- CsCdAuSe2 (Cmme): r2SCAN+rVV10 electron mass (along b) 0.23 m_e, electron mass (along a) 0.39 m_e, electron mass (along c) 0.91 m_e
- Ca₂MgNpO₆ (P2₁/c): DFT (r2SCAN) electron mass (at 15° from the normal to the bc plane) 11 m_e, electron mass (at 15° from c) 19 m_e, electron mass (along b) 20 m_e
- C17H15N3 (P-1): r2SCAN+rVV10 electron mass (at 10° from [110]) 2.7 m_e, electron mass (at 10° from the normal to the ab plane) 2.9 m_e, electron mass (at 5° from [1−10]) 14 m_e
- VBr3 (C2/c): r2SCAN+U+rVV10 electron mass (along b) 22 m_e